ordered PbSe0.2Te0.8 in C2/m, #12, (010) in-plane biaxial strain of +2%
functional: HSE06
d_max from Se to its first coordination shell: 3.209 angstrom
perpendicular strain ε⊥ along the (010) normal: -1.297 %

alpha-krypton difluoride in I4/mmm, #139, under 2 GPa
functional: SevenNet-0+D3(BJ) (machine-learned potential)
remark: without LO-TO splitting
highest optical phonon frequency at Γ: 487 1/cm

ordered AgGa0.5Al0.5O2 in P-3m1, #164
functional: PBEsol
second-order elastic constant C33: 467.9 GPa
second-order elastic constant C44: 17.84 GPa
Poisson's ratio (Voigt–Reuss–Hill average): 0.346

Mo3S3Se2Te in Cm, #8, (001) in-plane biaxial strain of -1.5%
functional: r2SCAN+D3(BJ)
remark: without LO-TO splitting
highest optical phonon frequency at Γ: 435 1/cm